Computed values

According to GGA-PBE, a neutral O(i) center in NbW2Si6 (C2/m) (supercell of 27 atoms) has a largest displacement of a host atom of 0.219 Å.
At the PBE+D3(BJ) level, a neutral Nb(i) center in NbS2Cl2 (C2/m) (supercell of 30 atoms) shows a largest displacement of a host atom of 0.490 Å.
At the rev-vdW-DF2 level, a neutral Sn interstitial in SnMoS4 (P-6m2) (24-atom cell) shows a largest displacement of a host atom of 0.673 Å.
At the GGA-PBEsol level, a neutral Li(i) center in InAlN2 (R-3m) (-0.5% biaxial epitaxial strain on (0001) (ordered-phase indexing), 28-atom simulation cell) shows a largest displacement of a host atom of 0.252 Å.
According to GGA-PBEsol, a neutral H(i) center in Ti5Ge3 (P63/mcm) (supercell of 32 atoms) has a largest displacement of a host atom of 0.010 Å.
According to r2SCAN+D3(BJ), a neutral Se(i) center in Mo2S3Se (P-3m1) (supercell of 36 atoms) has a largest displacement of a host atom of 1.638 Å.
At the GGA-PBEsol level, a neutral O(i) center in InAl2N3 (P3m1) (supercell of 36 atoms) shows a largest displacement of a host atom of 0.670 Å.
At the PBE+D3(BJ) level, a neutral S(i) center in W2S3Se (P3m1) (supercell of 24 atoms) shows a largest displacement of a host atom of 0.992 Å.